TiMnRhGe (F-43m, cubic)
functional: GGA-PBEsol
ΔH_f: -0.62 eV per atom

BeCu2SiTe4 (I-42m, tetragonal), Pd_Cu center, on 1 of 8 sublattice sites
functional: HSE
remark: doubtful: it includes the strain energy of another functional's geometry
energy of substitution: 0.37 eV

Pt7Cu (Fm-3m, cubic), Pb_Cu center, on 1 of 4 sublattice sites
functional: OFR2
density of states within about 0.4 eV of the Fermi energy: 1.132 states/eV per atom

Ca4MgTe5 (R-3m)
functional: HSE
unit-cell parameter a: 4.447 angstrom
c lattice constant: 54.56 angstrom
calculated density: 4.386 g cm⁻³
⟨d_NN⟩: 3.129 angstrom
closest atom–atom distance: 3.028 angstrom

ScHfAu4, film, in (010) orientation,, thickness ≈ 9 Å, indexed as {100} in the underlying tetragonal cell, Ag substituted for the outermost Au
functional: HSE
WF: 3.83 eV

MgLaAu2Zn2 (P-3m1)
functional: GGA-PBEsol
atomic volume: 19.9 A^3/atom

K2SiH6 (potassium hexahydridosilicate) (P-3m1, trigonal), (11-20) surface plane, film 10.6 angstroms in thickness
functional: HISS
calculated electronic band gap: 2.86 eV

Mo2C (dimolybdenum carbide) (P-31m, trigonal), Au_Mo center, on 1 of 18 sublattice sites
functional: PET-MAD-S 1.6 (machine-learned potential)
energy of substitution: 2.88 eV

Cs2BeO2 (C2/m), (010) surface, 5.9 Å film
functional: r²SCAN
specific surface energy: 0.16 J/m^2

OsTlO3(10-11) surface (R-3, rhombohedral), film 9.0 angstroms in thickness
functional: HSE12s+SOC
calculated E_g^dir: 0.887 eV

BaSr3Mg2S4Br4 (Amm2)
functional: HSE
avg. distance from Sr to its 14 NNs: 3.534 angstrom

MgIn2HfO6 (R3), Ga substituting for In (site 1 of 2), 1 in 8
functional: GGA-PBEsol
energy of substitution: -0.49 eV

MnFeSi (P3m1), neutral Si-on-Mn antisite (14-fold site), 36-atom cell, from the pure elements
functional: PET-OMat-S (machine-learned potential)
remark: not the ground state
formation enthalpy: -0.31 eV

Ca2Pd3Au (R-3m)
functional: vdW-DF2
density of states within about 0.4 eV of the Fermi energy: 0.430 states/eV per atom

TaMoCo5Al (Amm2, orthorhombic), neutral H_i center, 32-atom supercell
functional: GGA-PBEsol
total spin magnetic moment of the cell: 0.064 μ_B
maximum site-projected spin moment: 0.086 μ_B

ZrVO4 (P2/c, monoclinic)
functional: r²SCAN+D3(BJ)-ATM
calculated width of the largest electronic gap close to E_F: 1.471 eV
calculated gap between the highest occupied and lowest unoccupied levels: 0.290 eV